Q: What does LDA give for a nanosheet of CuSnO2 (space group P4mm, #99) (4 layers) (remark: doubtful)?
A: The mean density of states in a window of roughly ±0.2 eV centred on EF is 0.382 states/eV per atom.

Task: estimate the PBEsol result for a (001) surface slab of IrGe (about 9 Å thick, with Ga for the outermost Ge).
Answer: mean density of states in a window of roughly ±0.2 eV centred on EF 0.503 states/eV per atom